(100)-oriented VTiAs surface in P4/nmm, 8.9 Å thick by r2SCAN -> E_surf 2.09 J m-2
(010)-oriented Pd2Y7S2 surface in Imm2, 7.4 Å thick by PET-OMat-S (machine-learned potential) -> E_surf 1.19 J m-2